{"formula": "ZrMo2SiC4", "sg": "P3m1", "case": "(11-20) surface, 5.1 Å film", "xc": "HSE", "remark": "doubtful: it includes the strain energy of another functional's geometry", "surface energy σ [J/m2]": 2.1}
{"formula": "Mn2FeAl", "sg": "P4mm", "case": "Ni substituting for Mn (next to 4 Al and 8 Mn), 1 in 16", "xc": "GGA-PBEsol", "remark": "doubtful", "mean density of states in a window of roughly ±0.4 eV centred on EF [states/eV per atom]": 0.908, "spin polarization near EF [%]": -5.08, "total spin moment per cell [μB]": 10.95, "largest atomic spin magnetic moment [μB]": 1.751}
{"formula": "CsRbTlSb", "sg": "Imm2", "case": "(100) surface, 4.6 Å film", "xc": "HISS", "ionisation energy [eV]": 2.3}
{"formula": "VNb₄TaN₆", "sg": "R3, #146", "case": "neutral niobium-site vacancy (site 2 of 2), 48-atom cell, chemical potentials of the pure elements", "xc": "GGA-PBEsol", "E_form [eV]": 2.5}
{"formula": "ordered Sr₀.₅Ca₀.₅Y₂O₄", "sg": "F4̄3m, #216", "xc": "r²SCAN", "bulk modulus B0 [GPa]": 118}
{"formula": "(110)-oriented ZnRuHf₂ surface", "sg": "P4/mmm, #123", "case": "6.8 Å thick", "xc": "r2SCAN+SOC", "work function [eV]": 4.3}
{"formula": "hexagonal FeBaO₃", "case": "substitutional boron on the oxygen site (site 1 of 2), substitution level 1/18", "xc": "HSE", "remark": "doubtful: the cell isn't fully relaxed", "mean density of states in a window of roughly ±0.4 eV centred on EF [states/eV per atom]": 0.000, "total spin moment per cell [μB]": 23, "largest atomic spin magnetic moment [μB]": 4.105}
{"formula": "(110)-oriented Cu₂YLa surface", "sg": "Fm3̄m, #225", "case": "5.0 Å thick", "xc": "r²SCAN", "surface energy σ [J/m2]": 0.9}